formula, space group, case, functional, remark, conduction-band effective mass [m_0]
monoclinic Ag2Ga2GeO6, C2/m, -, PBEsol, -, 0.39
monoclinic Fr6H2Br3F, Cm, -, r²SCAN, -, 0.43
RbMgSbBr6, P312, -, r2SCAN+D3(BJ), -, 1.08
orthorhombic BeZnGe2N4, Ama2, -, HSE06, -, 0.25
tetragonal K3RbCl8F4, I4/mmm, -, r²SCAN, -, 0.56
monoclinic InGaSe3, P2_1/m, -, LDA, -, 0.10
monoclinic Cd8ZrTi3O16, P2, -, PBEsol, -, 0.38
monoclinic CsSnF2Br, Cm, -, r²SCAN, doubtful, 0.94
rhombohedral CsRb2Ag3Bi2, R-3m, -, SCAN+rVV10, -, 0.28
monoclinic In2Ga2TeSe2S, Pm, -, r2SCAN+D3(BJ), -, 0.20
triclinic Cs2Ti2Te3Se, P1, -, r²SCAN, doubtful, 1.81
NaSbS2, C2/m, -, PBEsol+D3, -, 0.23
monoclinic CaNb2O6, C2/m, -, PBEsol, -, 1.17
H4AlInCl10, P1, -, r2SCAN+D3(BJ), -, 1.29
orthorhombic Tl3AgH4, Imm2, -, LAK, -, 0.34
monoclinic Y2ScIn3Se6, C2/m, -, r2SCAN+rVV10, doubtful, 1.44
tetragonal Rb2TiCl4Br2, I4/mmm, -, LDA, -, 2.15
Ga2AlInSe6, Cm, -, r2SCAN+D3(BJ), -, 0.17
BaHfAs2O8, C2/m, -, HSE06, -, 0.48
orthorhombic Sn2ZnO3, Pmn2_1, -, r²SCAN, doubtful, 0.42
monoclinic MgZnBiSbN4, Pc, -, mBJ, -, 0.60
monoclinic ZrSnS4, C2/c, "ultrathin sheet, 1 monolayer", HSE06+D3, -, 0.49
trigonal CsYCdBr6, P312, -, PBEsol, -, 0.61
orthorhombic BaSr3Mg2S4Br4, Amm2, -, AM05, -, 0.52